amorphous gallium zinc oxide with an atomic Ga:Zn ratio of 5:1, H atom (neighbours Ga at 1.58 Å (which has 3 O); nearest O at 2.60 and 2.60 Å) at an O vacancy with one H 2.4 Å away (charge -1; as H on metal; the missing O was bonded to 2 Ga and 1 Zn; the metals nearest to the vacant site are Ga at 1.5 Å, Zn at 1.7 Å, Ga at 2.1 Å, Ga at 2.6 Å and Ga at 2.9 Å) by HSE06 on r²SCAN geometries (remark: such values missed their lab check, which had only other elements; a learned potential made the glass; metals trap two of the electrons) → ²H quadrupole coupling C_Q (eQV_zz/h) 0.070 MHz, ηQ 0.08
amorphous In-Ga-Zn oxide (In:Ga:Zn = 3:1:1), H atom (of a hydroxyl; nearest O at 0.974 and 1.88 Å; its O has In at 2.23 Å (which has 6 O), In at 2.24 Å (6 O), Zn at 2.34 Å (6 O)) at interstitial H (charge +1; as a hydroxyl; nearest metals In at 2.4 Å, Zn at 2.5 Å, Zn at 2.6 Å, In at 2.6 Å and In at 2.6 Å) by r2SCAN meta-GGA (remark: such values missed their lab check, which had only other elements; a learned potential made the glass) → ²H quadrupole coupling C_Q (eQV_zz/h) 0.268 MHz, ηQ 0.03
amorphous gallium zinc oxide with an atomic Ga:Zn ratio of 1:5, H atom (of a hydroxyl; nearest O at 0.968 and 2.20 Å; its O has Zn at 2.01 Å (which has 4 O), Zn at 2.03 Å (4 O), Zn at 2.07 Å (4 O)) at interstitial H (charge +1; as a hydroxyl; nearest metals Zn at 2.3 Å, Zn at 2.5 Å, Zn at 2.5 Å, Zn at 2.6 Å and Zn at 2.7 Å) by r2SCAN meta-GGA (remark: such values missed their lab check, which had only other elements; a learned potential made the glass) → ²H quadrupole coupling C_Q (eQV_zz/h) 0.292 MHz, ηQ 0.02
amorphous indium gallium oxide with an atomic In:Ga ratio of 1:2, H atom (of a hydroxyl; nearest O at 1.003 and 1.59 Å; its O has Ga at 1.85 Å (which has 4 O), In at 2.20 Å (6 O)) at interstitial H (charge +1; as a hydroxyl; nearest metals Ga at 2.4 Å, Ga at 2.5 Å, In at 2.6 Å, Ga at 2.9 Å and In at 3.3 Å) by r2SCAN meta-GGA (remark: such values missed their lab check, which had only other elements; a learned potential made the glass; includes a lasting rearrangement of the glass) → ²H quadrupole coupling C_Q (eQV_zz/h) 0.185 MHz, ηQ 0.10
amorphous indium zinc oxide with an atomic In:Zn ratio of 1:2, H atom (neighbours Zn at 1.66 Å (which has 3 O), In at 2.06 Å (5 O); nearest O at 2.65 and 2.75 Å) at an O vacancy holding one H (charge -1; as H on metal; the missing O was bonded to 2 In and 2 Zn; nearest metals Zn at 1.9 Å, In at 2.1 Å, Zn at 2.4 Å, In at 2.5 Å and Zn at 2.9 Å) by r2SCAN meta-GGA (remark: such values missed their lab check, which had only other elements; a learned potential made the glass; it may ionize in a larger cell; metals trap two of the electrons, and in HSE06 such forms are almost never as stable as charge +1; includes a lasting rearrangement of the glass) → ²H quadrupole coupling C_Q (eQV_zz/h) 0.046 MHz, ηQ 0.40
amorphous In-Ga oxide (In:Ga = 2:1), H atom (neighbours In at 1.89 Å (which has 5 O), In at 1.97 Å (4 O), In at 2.28 Å (5 O); nearest O at 2.36 and 2.37 Å) at interstitial H (charge -1; as H on metal; nearest metals In at 1.9 Å, In at 2.0 Å, In at 2.3 Å, Ga at 3.2 Å and In at 3.3 Å) by HSE06 on r²SCAN geometries (remark: such values missed their lab check, which had only other elements; a learned potential made the glass; usually not the lowest form at this charge) → ²H quadrupole coupling C_Q (eQV_zz/h) -0.042 MHz, ηQ 0.66
low-density a-InGaZnO₄ (ρ = 5.24 g/cm³), H atom (neighbours In at 1.75 Å (which has 4 O); nearest O at 2.51 and 2.61 Å) at an O vacancy holding one H (charge -1; as H on metal; the missing O was bonded to 1 In, 1 Ga and 1 Zn; nearest metals Ga at 1.5 Å, Zn at 1.7 Å, In at 2.3 Å, Zn at 3.0 Å and Zn at 3.3 Å) by r2SCAN meta-GGA (remark: such values missed their lab check, which had only other elements; a learned potential made the glass; it may ionize in a larger cell; metals trap two of the electrons, and in HSE06 such forms are almost never as stable as charge +1) → ²H quadrupole coupling C_Q (eQV_zz/h) 0.056 MHz, ηQ 0.12
amorphous mixed oxide of indium, gallium and zinc in the atomic proportions 2:1:3, H atom (neighbours Ga at 1.57 Å (which has 3 O), Zn at 1.99 Å (4 O); nearest O at 2.41 and 2.82 Å) at an O vacancy holding one H (charge +1; as H on metal; the missing O was bonded to 1 Ga and 2 Zn; nearest metals Ga at 1.8 Å, Zn at 1.9 Å, Zn at 2.1 Å, Zn at 2.9 Å and Ga at 3.3 Å) by HSE06 on r²SCAN geometries (remark: such values missed their lab check, which had only other elements; a learned potential made the glass) → ²H quadrupole coupling C_Q (eQV_zz/h) 0.088 MHz, ηQ 0.10